r2SCAN run on CoNiAu2Sn4 [C2/m], -1.5% biaxial strain parallel to (001) finished: unit cell dimension a = 12.55 Å, b-axis lattice constant = 4.059 Å, unit-cell parameter c = 7.215 Å, density = 10.67 g/cm3, ⟨dNN⟩ = 2.595 Å, distance from cobalt to the closest atom in its first coordination shell = 2.584 Å
LDA run on SiC (carborundum) [P-6m2], WC-type starting geometry finished: electronic density of states near the Fermi level (within about 0.2 eV) = 0.297 states/eV per atom, ⟨vF⟩ = 10.56 10⁵ m/s